Formula & Space group & Case & lab value & Theory & Remark & Hole effective mass m$_h$* harmonically averaged over directions [m₀] \\
\hline
monoclinic Cd$_4$Zn$_2$Se$_3$S$_3$ & Pc & superlattice with 2/2 periodicity & - & PBEsol & - & 0.233 \\
monoclinic MgSnSe$_2$ & Pm & - & - & PBEsol & - & 0.550 \\
tetragonal Zn$_2$SSe & P$\bar{4}$m2 & - & - & PBEsol & - & 0.282 \\
trigonal NaBiTeSe & P3m1 & superlattice with 1/1 periodicity & - & r²SCAN & - & 0.293 \\
tetragonal Sr$_2$ZrTiO$_6$ & P4/mmm & superlattice with 2/2 periodicity & - & PBE & doubtful & 1.365 \\
monoclinic LaYH$_2$O$_4$ & Pm & superlattice with 1/1 periodicity & - & r²SCAN & - & 2.199 \\
tetragonal Cd$_4$S$_2$TeSe & P$\bar{4}$m2 & superlattice with 1/1 periodicity & - & PBE+D3(BJ) & doubtful & 0.203 \\
rhombohedral Pb$_3$CdS$_4$ & R$\bar{3}$m & - & - & LDA (VWN) & - & 0.282 \\
trigonal GaAlP$_2$ & P3m1 & - & - & PBE & - & 0.330 \\
rhombohedral MoTeSe & R3m & - & - & r²SCAN+rVV10 & - & 0.973 \\
monoclinic ScGaInN$_3$ & Pc & superlattice with 2/2 periodicity & - & AM05 & doubtful & 0.546 \\
monoclinic SiGeN$_2$O & Cm & superlattice with 1/1 periodicity & - & PBEsol & doubtful & 2.946 \\
orthorhombic FeSeS & P2$_1$2$_1$2 & superlattice with 2/2 periodicity & - & PBE+U & - & 0.519 \\
monoclinic Ga$_6$P$_5$As & Cm & - & - & PBEsol & - & 0.188 \\
GaAlO3 & Cm & - & - & PBEsol & - & 3.780 \\
CsAuO & Cmcm & - & - & r²SCAN+D3(BJ) & doubtful & 0.832 \\
NaBiTe2 & I41/amd & - & - & r²SCAN & doubtful & 0.723 \\
CsO & Immm & - & - & PBE & - & 2.256 \\
tetragonal NaInSe$_2$ & I$\bar{4}$2d & - & - & PBEsol & - & 0.469 \\
triclinic ZrSnS$_3$Te & P1 & superlattice with 3/3 periodicity & - & r²SCAN & - & 3.701 \\
Zn3SSe2 & I-4m2 & - & - & PBEsol & - & 0.272 \\
cubic LaGaO$_3$ & Pm$\bar{3}$m & - & - & r²SCAN & doubtful & 0.915 \\
trigonal HfTiSi$_2$C$_4$ & P3m1 & superlattice with 2/2 periodicity & - & PBEsol & doubtful & 3.278 \\
wurtzite CdS & - & - & hole mass 0.8 m_e (density-of-states) & PBE & - & 0.339 \\
cubic Na$_2$Zn$_3$Te$_4$ & P$\bar{4}$3m & - & - & PBE & - & 0.231 \\
tetragonal BaSrO$_4$ & P4/mmm & superlattice with 1/1 periodicity & - & PBE+D3 & - & 2.786 \\
tetragonal LiBiTe$_2$ & I4$_1$/amd & - & - & r²SCAN+rVV10 & doubtful & 0.473 \\
tetragonal Ca$_4$AsPO & I4mm & superlattice with 1/1 periodicity & - & revPBE & - & 0.397 \\
tetragonal AlPS$_2$Se$_2$ & P$\bar{4}$ & - & - & PBE+D3(BJ) & - & 0.961 \\
rhombohedral Mg$_4$S$_2$TeSe & R3m & superlattice with 1/1 periodicity & - & PBEsol+D3 & - & 0.455 \\
LaYSc2O6 & P-3m1 & 1 + 1 superlattice & - & PBE & - & 1.649 \\
tetragonal BaFCl & P4/nmm & - & - & GLLB-SC & - & 1.703 \\